Simulation summary

* NaLa3Te4 (space group I4/mmm): Meep, on r²SCAN dense L/S contrast of the mask 94.9 %, mask's best-focus shift between two pitches 7.3 nm
* Sr2IrZnGe6 (space group P4mm): Meep, on r²SCAN dense L/S contrast of the mask 92.5 %, mask's best-focus shift between two pitches 12.6 nm
* Mg$_{3}$Ga$_{2}$Si$_{2}$ (space group Immm): Meep, on r²SCAN dense L/S contrast of the mask 93.0 %, mask's best-focus shift between two pitches 17.5 nm
* PbSe$_{2}$ (space group I4/mcm): Meep, on r²SCAN+rVV10 dense L/S contrast of the mask 93.0 %, mask's best-focus shift between two pitches 11.5 nm